Cs₂BeVS₄ (#70)
functional: r2SCAN+rVV10
current spin polarization: 100 %

SrEuAu₂Sb₂ (#164)
functional: r2SCAN+rVV10
current spin polarization: 23 %

Li₄Np₃VSe₈ (#166)
functional: r2SCAN
current spin polarization: 100 %